* Tl2Nb3Br9 [C2/m]: r2SCAN+rVV10 E_f -1.1 eV atom⁻¹
* Y2HgOsO8 [Cmmm]: r²SCAN E_f -2.1 eV atom⁻¹
* K3Sr2NpO6 [C2/m]: r²SCAN E_f -2.7 eV atom⁻¹
* RbCaScF6 [Imma]: r²SCAN E_f -3.9 eV atom⁻¹
* SrMg5Bi4 [P-3m1]: r2SCAN+rVV10 E_f -0.5 eV atom⁻¹
* Ni14CuAl [Amm2]: r²SCAN E_f -0.1 eV atom⁻¹
* CaBi2Sb [P4/mmm]: r2SCAN+rVV10 E_f -0.4 eV atom⁻¹
* V7Ni [I4/mmm]: r²SCAN E_f -0.1 eV atom⁻¹